According to r2SCAN+U, a (101)-oriented surface of molybdenum trioxide (MoO₃) (P2₁2₁2₁, no. 19) (on: anion) has a H adsorption energy at an anion site of -0.94 eV.